Q: What does DFT-r2SCAN give for AuPd₂Ba₂ (space group Immm)?
A: The plasma frequency is 3.20 eV, the rms Fermi velocity is 4.88 ×10⁵ m/s, the resistivity times mean free path is 26.0 ×10⁻¹⁶ Ω m², the lowest plasma frequency is 2.20 eV, the highest plasma frequency is 3.63 eV and the resistivity times mean free path along best axis is 19.9 ×10⁻¹⁶ Ω m².

Q: What does r2SCAN+rVV10 shifted to the HSE06 gap give for HgCaCl₂ (space group R3̄m)?
A: The onset of direct absorption at 1 per μm is 3.87 eV, the theoretical onset above band gap is 0.33 eV, the onset of direct absorption at 10 per μm is 3.87 eV, the direct absorption at 589 nm is 0.00 per μm and the efficiency of an ideal solar cell 0.5 μm thick by direct absorption is 0.1 %.

Q: What does DFT-r2SCAN give for Zn₂Au₃Ag₂ (space group C2/m)?
A: The mean interband ε2 from 800 to 2500 nm is 36.

Q: What does DFT-r2SCAN give for Ga₂PdNi₃La₂ (space group P3m1)?
A: The absorption of a small sphere in water (400 to 700 nm) is 20 μm²/μm³ and the absorption of a small sphere in water (700 to 1350 nm) is 6.9 μm²/μm³.

Q: What does DFT-r2SCAN give for Al₃PtSc₂ (space group R3̄m)?
A: The colour CIELAB (L*) is 80, the colour CIELAB (a*) is -1, the colour CIELAB (b*) is 10 and the colour CIELAB (C*) is 10.

Q: What does DFT-r2SCAN give for Zn₃CoZr₄ (space group P4/mmm)?
A: The mean Bader basin volume (Zr) is 16.3 Å³, the mean Bader basin volume (Co) is 19.0 Å³ and the mean Bader basin volume (Zn) is 19.7 Å³.

Task: estimate the DFT-r2SCAN result for PaAs2 (space group P4/nmm).
Answer: reflectance (450 nm) 52 %, reflectance (550 nm) 58 %, reflectance (633 nm) 53 % and reflectance (650 nm) 53 %

Task: estimate the DFT-r2SCAN result for MnCoCuZn (space group F-43m).
Answer: interband ε2 (3 eV) 12 and interband ε2 (5 eV) 6.2

Task: estimate the r2SCAN+U result for AgNi2RuO6 (space group R3).
Answer: electron density of states mass 3.7 m_e, effective density of conduction states at 300 K 1.8e+20 per cm³, distance to the next conduction band of its spin 0.23 eV, distance to the conduction bottom of the other spin 0.53 eV, hole mass 1.7 m_e and hole density of states mass 3.8 m_e

Task: estimate the DFT-r2SCAN result for the 121Sb Mössbauer spectrum of Zr2AuSb3 (space group P-4m2).
Answer: mean isomer shift against InSb 0.51 mm/s

Q: What does DFT-r2SCAN give for SnAlRu₂ (space group P4/mmm)?
A: The states at the Fermi level is 0.34 per eV per atom.

Q: What does r2SCAN+rVV10 give for ZrTaSe4 (space group P2/m)?
A: The field gradient Vzz (Zr) is -4.51 ×10²¹ V/m², the field gradient's asymmetry (Zr) is 0.32, the quadrupole coupling size (Zr) is 19.2 MHz, the highest NQR line (Zr) is 5.64 MHz, the field gradient Vzz (Ta) is -14.6 ×10²¹ V/m² and the field gradient's asymmetry (Ta) is 0.35.

Q: What does r2SCAN+rVV10 give for CsEuZnSe3 (space group Cmcm)?
A: The nearest neighbours (Zn–Se) is 2.43 Å, the nearest neighbours (Eu–Se) is 2.92 Å and the nearest neighbours (Cs–Se) is 3.60 Å.

Q: What does DFT-r2SCAN give for KHg2PdF8 (space group P-1)?
A: The volume is 15 Å³ per atom.

Task: estimate the r2SCAN+rVV10 result for Na2Cu(C5O5)2·6H2O (space group P-1).
Answer: site moments (Cu) 0.70 μB

Q: What does DFT-HSE06 give for Ho₂NdLi₃Te₆ (space group C2/m) (remark: 4f levels left out)?
A: The theoretical band gap is 1.5 eV.